Computed values

reaction Ru(dmpd)2* → Ru(dmpd)* + dmpd* on Ru(10-15), dmpd: 2,4-dimethylpentadienyl by harmonic transition-state theory on optB88-vdW//rev-vdW-DF2 (remark: the same calculation in rev-vdW-DF2 missed its lab check on barriers; DFT didn't follow the whole path) → log10 of the forward rate constant in s⁻¹ (200 °C) 11.1, log10 of the forward rate constant in s⁻¹ (300 °C) 11.3, log10 of the forward rate constant in s⁻¹ (400 °C) 11.4, log10 of the backward rate constant in s⁻¹ (300 °C, per site at unit coverages) -9.8, log10 of the reaction probability per collision from the gas (300 °C) 0.0
BO(a) → B(a) + O(a) dissociation step on the Mo(110) facet by harmonic transition-state theory on r²SCAN+rVV10//rev-vdW-DF2 (remark: the same calculation in rev-vdW-DF2 missed its lab check on barriers) → log10 of the forward rate constant in s⁻¹ (200 °C) 1.8, log10 of the forward rate constant in s⁻¹ (300 °C) 3.7, log10 of the forward rate constant in s⁻¹ (400 °C) 5.1, log10 of the backward rate constant in s⁻¹ (300 °C, per site at unit coverages) 0.9
reaction CH₃NC(CH₃)NC* + O* → CH₂NC(CH₃)NC* + OH* on the Ir(111) surface by harmonic transition-state theory on r²SCAN+rVV10//rev-vdW-DF2 (remark: the same calculation in rev-vdW-DF2 missed its lab check on barriers) → log10 of the forward rate constant in s⁻¹ (200 °C, per site at unit coverages) 1.1, log10 of the forward rate constant in s⁻¹ (300 °C, per site at unit coverages) 3.1, log10 of the forward rate constant in s⁻¹ (400 °C, per site at unit coverages) 4.5, log10 of the backward rate constant in s⁻¹ (300 °C, per site at unit coverages) 1.4
dissociation of Zn(acac)* into Zn* and acac* on Rh(111), acac: acetylacetonate by harmonic transition-state theory on RPBE//rev-vdW-DF2 → log10 of the forward rate constant in s⁻¹ (200 °C) 6.3, log10 of the forward rate constant in s⁻¹ (300 °C) 7.3, log10 of the forward rate constant in s⁻¹ (400 °C) 8.1, log10 of the backward rate constant in s⁻¹ (300 °C, per site at unit coverages) 9.8